Calculated properties

Si-doped, O-deficient polar orthorhombic Pca2_1 Hf₀.₅Zr₀.₅O₂ with Si on 3.12% of cation sites and uncompensated vacancies on 3.12% of O sites (zero stress, single Zr₁₆Hf₁₅SiO₆₂ SQS, single domain, axis 1 ∥ long axis, axis 3 ∥ P (fluorite reference)) was studied in GGA-PBEsol (remark: not checked against measurements), where its elastic constant C44 equals 80 GPa, its elastic constant C55 equals 85 GPa and its elastic constant C66 equals 108 GPa. Within r2SCAN on r2SCAN+rVV10 geometries, a surface O atom (bonded to 2 Hf, and to Si of the adsorbate; accepting an H bond from O; 0.1 Å below the adsorbate-free surface's top heavy atom) beside reacted SiMe3Cl (split into C3H9Si (on O) and Cl (on Hf)) on hydroxylated m-HfO₂(001) slab with 7.6 bridge-bonded OH per nm² of surface (at a coverage of 0.95/nm²) (remark: other products may be lower) is found to have an initial-state Bader charge of O (no core hole) of -1.48 e and a Bader charge on O in the core-hole state, including the charge of the hole of -0.89 e. tetragonal (P42/nmc) ZrO2 with Ba on 6.25% of the cation sites and compensating vacancies on 3.12% of the O sites (clamped to the polar phase's (111) plane at -2% biaxial strain, in its own lowest orientation, one quasi-random Zr30Ba2O62 cell) was studied in r2SCAN+rVV10 (remark: not checked against measurements; the tetragonal cell is distorted, and is tetragonal only on average), where its pseudocubic lattice parameter, shortest axis equals 5.101 Å, its intermediate pseudocubic lattice parameter equals 5.148 Å and its largest pseudocubic lattice parameter equals 5.200 Å. Within transition-state theory on r2SCAN+rVV10, the reaction MoOCl4 → MoOCl3* + Cl* at a full inhibitor layer of pyridine (bound by pyridine → C5H4N* + ½ H2; 4.7 per nm²) on bare W(110) slab (lateral cell area 1.48 nm², under 10 Pa of gas) (remark: not checked against measurements; each molecule is taken to wait as the bound ion; the adsorbed precursor is ionized, so this holds only at about one per cell; the inhibitors move aside, over an unknown barrier; with estimated vibrations) is found to have a log10(r_fwd / s⁻¹) per site at 400 °C, reverse reaction neglected of 3.8. Within r2SCAN+rVV10//rev-vdW-DF2, the reaction Al(CH3)3* → Al(CH3)2* + CH3* on Al-terminated RuAl(100) precovered with 22.3 Ru per nm² (1.07 nm² cell) (remark: the same calculation in rev-vdW-DF2 missed its lab check on clean surfaces' barriers; the program warned about an electronic state; an adsorbed state may be short-lived; it may split as it lands; the layer is metastable; no saddle was found on the path) is found to have a barrier along the proposed path, relative to the adsorbed reactant of 0.07 eV. Within HSE, a H atom occupying an O lattice site in LiNbO3-type LiO₃Ta (remark: this method missed its lab check on levels) is found to have a ZPL for capture of a valence-band hole (initial charge state 0) of 5.00 eV, a relaxation energy E_rel (hole capture, initial charge 0) of 0.97 eV, a mean phonon energy ħω for hole capture at q = 0 of 90 meV, a lower limit on the Huang–Rhys factor for hole capture by a center of charge 0 of 10.7, a crossing-point barrier for nonradiative multiphonon hole capture by the center in charge state 0 of 4.19 eV and a photoluminescence peak energy for radiative recombination of a valence-band hole with the defect in charge state 0 of 4.03 eV. 3-hexyne adsorbed on amorphous Ta₂O₅ with 4.7×10¹⁴ OH/cm² (lateral cell area 1.27 nm², under 10 Pa of gas) was studied in transition-state theory on rev-vdW-DF2//r2SCAN+rVV10 (remark: not checked against measurements; one patch of a glass that a learned potential made; the slab has a lower form), where its lg θeq for molecular adsorption at 250 °C, with no reactions considered equals -5.3. Within LAK + Boltzmann transport with a constant mean free path, Ge₄Lu₃ (Cmcm, no. 63) (relaxed using the r2SCAN functional, a the shortest axis and c the longest) (remark: not checked against measurements) is found to have a [ρ(B) − ρ(0)]/ρ(0) (orbital, B ⊥ J, mean of three axes, Bλ = 100 T nm) of 1.9 %, a [ρ(B) − ρ(0)]/ρ(0) (orbital, B ⊥ J, mean of three axes, Bλ = 1000 T nm) of 42 %, a longitudinal orbital MR ratio [ρ(B) − ρ(0)]/ρ(0) at Bℓ = 100 T nm, three-axis mean of 0.79 % and a longitudinal orbital MR ratio [ρ(B) − ρ(0)]/ρ(0) at Bℓ = 1000 T nm, three-axis mean of 12 %. Within optB88-vdW//rev-vdW-DF2, SiCl3N(CH3)2 adsorbed on Si-terminated ZrSi2(021) (axes c < a < b) (remark: the same calculation in rev-vdW-DF2 missed its lab check on binding energies) is found to have a free energy of adsorption with harmonic vibrational contributions at 200 °C and 10 Pa of 0.54 eV, a free energy of adsorption with harmonic vibrational contributions at 300 °C and 10 Pa of 0.81 eV and a free energy of adsorption with harmonic vibrational contributions at 400 °C and 10 Pa of 1.07 eV. the reaction AlCl* → Al* + Cl* on Rh(111) was studied in rev-vdW-DF2 (remark: this method puts whole depositions too far uphill), where its reaction energy for separately adsorbed reactants and products equals 0.51 eV. Within transition-state theory on r2SCAN+rVV10, one triplet O2 molecule in Si₃₂C₁₆O₄₈H₃₂ supercell representing OSG (SiCOH) with one CH₂ bridge per three oxygen bridges (at the limiting constriction of one model cell, a ring with 7 Si and 7 O, centered 2.43 Å from the closest atom of the gas-free glass, tightest contact O–O at 2.67 Å) (remark: not checked against measurements; the glass is a bond-switching model; the search can miss sites where the gas takes an electron or reacts; uncertain by an order of magnitude or more; a real film may be far more permeable) is found to have a cell-specific log10 permeability (mol/(m s Pa), dilute gas, T = 25 °C) of -19.4, a cell-specific log10 permeability (mol/(m s Pa), dilute gas, T = 200 °C) of -17.8 and a cell-specific log10 permeability (mol/(m s Pa), dilute gas, T = 400 °C) of -17.0. Within DD-r2SCAN, interstitial O in α-Al2O3 (R-3c) (net spin 1 μB at charge -1 and 0 μB at charge -2) (remark: one charge is never the lowest (negative U); such barriers missed their lab check, and real ones can be far lower) is found to have an Eb,n (classical, CC diagram, q = -1 before capture) of 0.48 eV, a nonradiative electron capture barrier in the Marcus approximation, charge state -1 before capture of 0.37 eV and a Marcus hole-capture barrier, q = -2 of 0.23 eV. The reaction SiMe2(nBu)(NMe2) → C8H20NSi* + H* (by C-H scission; SiMe2(nBu)(NMe2) = butyl(dimethylamino)dimethylsilane) on bare Ru(0001) slab (1.01 nm² surface unit cell) was studied in optB88-vdW//r2SCAN+rVV10 (remark: r2SCAN+rVV10 missed its lab check on barriers; crowded by its periodic images), where its ETS − EIS, with the adsorbed state as initial state (IS) equals 0.45 eV and its apparent activation energy relative to the separated reactants equals -1.07 eV. A surface Si atom (bonded to 4 N; 1.6 Å below the surface's top heavy atom; one of 9 alike) of bare (0001)-oriented β-Si₃N₄ surface was studied in r2SCAN ΔSCF on r2SCAN+rVV10 geometries (remark: its lab check passed, but had no case like this; the surface is metastable, as it has a lower form), where its Si 2p3/2 core-electron binding energy (CEBE) relative to vacuum after calibration to a single measured line equals 106.64 eV. Within r2SCAN+rVV10, GaEt3 adsorbed on TiN(111), with a full layer of NH in the places of the next N (not dissociated, surface concentration 1.08E14 cm-2) (remark: an idealized termination) is found to have a distortion energy of the surface on adsorption of 0.01 eV, a deformation energy of the adsorbate of 0.02 eV, a ΔE_int of the deformed adsorbate and slab of -0.86 eV and an E_ads,nl (nonlocal dispersion part of the adsorption energy) of -0.59 eV. An Y atom occupying a Ti lattice site in tetragonal perovskite O₃PbTi was studied in DD-RSH-CAM (remark: not converged with the cell's size; this method missed its lab check on levels), where its spectral width of the emission at T = 300 K (e⁻ capture, initial q = 0) equals 0.59 eV.